HSE06-D3(BJ)//r2SCAN+rVV10 gives the reaction Zr* + 4 F* + THF(g) → ZrF4(THF)(g) at the added Zr atom (originally bonded to 6 F) on (100) surface of β-ZrF₄ with one ZrF₄ unit added (surface unit cell of 1.54 nm²) (remark: not checked against measurements) an overall reaction energy per atom removed of 0.70 eV.

HSE06 (partly with r2SCAN force constants) + T-matrix and Boltzmann transport gives N in an interstitial position in cubic boron monophosphide (charge -1, defect conc. 1E20 cm-3, w/o free-carrier scattering) (remark: the same calculation in r2SCAN missed its lab check on dopants that give free carriers; may not be converged in the phonon mesh; from a small supercell, whose images affect the defect strongly; rough, as an atom is too loosely held to be harmonic) a phonon thermal conductivity at room temperature with mean free paths limited to 20 nm by boundary scattering of 29.4 W/m·K, a phonon thermal conductivity at room temperature with mean free paths limited to 100 nm by boundary scattering of 72.7 W/m·K and a phonon thermal conductivity at room temperature with mean free paths limited to 1000 nm by boundary scattering of 153 W/m·K.